Computed values

the solid compound Ni(C7H18P2)2 (C7H18P2 denotes the species with SMILES CP(C)CCCP(C)C) (molecular crystal, space group C2/c, 2 formula units per primitive cell) was studied in r2SCAN+rVV10//rev-vdW-DF2 (remark: the same calculation in rev-vdW-DF2 missed its lab check on differences between like compounds), where its static sublimation energy (no vibrations) equals 119.8 kJ/mol and its sublimation enthalpy at 298 K (estimated as the static energy minus 2RT) equals 114.8 kJ/mol.

Within PBE0-D4//rev-vdW-DF2, solid Os(C5Me5)(C10H11) (C10H11 has SMILES [CH2-]C(C)=Cc1ccccc1) (molecular crystal, space group P21/c, 4 formula units per primitive cell, hypothetical packing copied from the Ru analogue) (remark: the same calculation in rev-vdW-DF2 missed its lab check on differences between like compounds) is found to have a static sublimation energy (no vibrations) of 104.1 kJ/mol, a sublimation enthalpy at 298 K (estimated as the static energy minus 2RT) of 99.2 kJ/mol and a D4 dispersion part of the static sublimation energy of 122.7 kJ/mol.

the sublimation Al2(CH2SiMe3)4(OiPr)2(s) → Al2(CH2SiMe3)4(OiPr)2(g) (CH2SiMe3 has SMILES C[Si](C)(C)[CH2-]) (molecular crystal, space group P-1, 2 formula units per primitive cell, hypothetical packing copied from the In analogue) was studied in rev-vdW-DF2 (remark: this method missed its lab check on differences between like compounds; this functional's sublimation energies depend on the pseudopotentials), where its static sublimation energy (no vibrations) equals 158.7 kJ/mol, its sublimation enthalpy at 298 K (estimated as the static energy minus 2RT) equals 153.8 kJ/mol, its energy to separate the crystal into unrelaxed molecules equals 169.0 kJ/mol and its energy change of a free molecule on relaxing from its shape in the crystal equals -10.3 kJ/mol.

Within PBE0-D4//rev-vdW-DF2, solid Ru(C17H29)(C13H19) (C17H29 has SMILES CC(C)(C)c1cc(C(C)(C)C)[c-](C(C)(C)C)c1, C13H19 has SMILES C=C(C)[CH-]C1=CCC2CC1C2(C)C) (molecular crystal, space group P212121, 4 formula units per primitive cell, hypothetical packing copied from the Fe analogue) (remark: the same calculation in rev-vdW-DF2 missed its lab check on differences between like compounds) is found to have a static sublimation energy (no vibrations) of 112.8 kJ/mol, a sublimation enthalpy at 298 K (estimated as the static energy minus 2RT) of 107.8 kJ/mol and a D4 dispersion part of the static sublimation energy of 139.3 kJ/mol.

Within PBE0-D4//rev-vdW-DF2, solid Fe(C5Me5)(C11H11) (C11H11 has SMILES Cc1ccc(C)[c-]2cccc12) (molecular crystal, space group P21/c, 4 formula units per primitive cell) (remark: the same calculation in rev-vdW-DF2 missed its lab check on differences between like compounds) is found to have a static sublimation energy (no vibrations) of 103.2 kJ/mol, a sublimation enthalpy at 298 K (estimated as the static energy minus 2RT) of 98.2 kJ/mol and a D4 dispersion part of the static sublimation energy of 120.5 kJ/mol.

the sublimation Sr2(C9H19N4)4(s) → Sr2(C9H19N4)4(g) (C9H19N4 has SMILES CC(=CC(C)=NN(C)C)[N-]N(C)C) (molecular crystal, space group P21/c, 2 formula units per primitive cell) was studied in r2SCAN-D4//rev-vdW-DF2 (remark: the same calculation in rev-vdW-DF2 missed its lab check on differences between like compounds), where its static sublimation energy (no vibrations) equals 209.2 kJ/mol, its sublimation enthalpy at 298 K (estimated as the static energy minus 2RT) equals 204.3 kJ/mol and its D4 dispersion part of the static sublimation energy equals 144.0 kJ/mol.

Within PBE0-D4//rev-vdW-DF2, the sublimation 1/2 Mg2(C10H18N2P)4(s) → MgC20H36N4P2(g) (C10H18N2P has SMILES CC(C)(C)c1n[n-]c(C(C)(C)C)p1) (molecular crystal, space group P21/c, 2 formula units per primitive cell, an ordered model of a disordered crystal) (remark: the same calculation in rev-vdW-DF2 missed its lab check on differences between like compounds) is found to have a static sublimation energy (no vibrations) of 210.8 kJ/mol and a sublimation enthalpy at 298 K (estimated as the static energy minus 2RT) of 205.9 kJ/mol.

Within rev-vdW-DF2, solid BiNi(thd)2(hfac)3 (molecular crystal, space group P-1, 2 formula units per primitive cell, an ordered model of a disordered crystal) (remark: this method missed its lab check on differences between like compounds; this functional's sublimation energies depend on the pseudopotentials) is found to have a static sublimation energy (no vibrations) of 192.5 kJ/mol, a sublimation enthalpy at 298 K (estimated as the static energy minus 2RT) of 187.5 kJ/mol, an energy to separate the crystal into unrelaxed molecules of 207.6 kJ/mol and an energy change of a free molecule on relaxing from its shape in the crystal of -15.1 kJ/mol.

solid Mo(iPr-guan)(NtBu)2Cl (molecular crystal, space group C2/c, 4 formula units per primitive cell, hypothetical packing copied from the W analogue) was studied in r2SCAN-D4//rev-vdW-DF2 (remark: the same calculation in rev-vdW-DF2 missed its lab check on differences between like compounds), where its static sublimation energy (no vibrations) equals 118.0 kJ/mol, its sublimation enthalpy at 298 K (estimated as the static energy minus 2RT) equals 113.1 kJ/mol and its D4 dispersion part of the static sublimation energy equals 78.1 kJ/mol.

Within r2SCAN-D4//rev-vdW-DF2, the sublimation 1/2 Er2(C2H12B2N)6(s) → ErB6C6H36N3(g) (C2H12B2N has SMILES [BH3-][N+]([BH3-])(C)C) (molecular crystal, space group Pna21, 4 formula units per primitive cell, an ordered model of a disordered crystal) (remark: the same calculation in rev-vdW-DF2 missed its lab check on differences between like compounds) is found to have a static sublimation energy (no vibrations) of 100.3 kJ/mol and a sublimation enthalpy at 298 K (estimated as the static energy minus 2RT) of 95.3 kJ/mol.

solid Bi(C9H18NSe2)3 (C9H18NSe2 has SMILES CCCCN(CCCC)C(=[Se])[Se-]) (molecular crystal, space group P-1, 4 formula units per primitive cell, an ordered model of a disordered crystal) was studied in rev-vdW-DF2 (remark: this method missed its lab check on differences between like compounds; this functional's sublimation energies depend on the pseudopotentials), where its static sublimation energy (no vibrations) equals 278.7 kJ/mol, its sublimation enthalpy at 298 K (estimated as the static energy minus 2RT) equals 273.8 kJ/mol, its energy to separate the crystal into unrelaxed molecules equals 318.0 kJ/mol and its energy change of a free molecule on relaxing from its shape in the crystal equals -39.3 kJ/mol.

Within PBE0-D4//rev-vdW-DF2, the sublimation Ga2(C2H6NO)2(Et)4(s) → Ga2(C2H6NO)2(Et)4(g) (C2H6NO has SMILES NCC[O-]) (molecular crystal, space group P21/c, 2 formula units per primitive cell, hypothetical packing copied from the Al analogue) (remark: the same calculation in rev-vdW-DF2 missed its lab check on differences between like compounds; the molecule's bonding changes as it leaves the crystal) is found to have a static sublimation energy (no vibrations) of 116.3 kJ/mol, a sublimation enthalpy at 298 K of 112.1 kJ/mol and a D4 dispersion part of the static sublimation energy of 115.3 kJ/mol.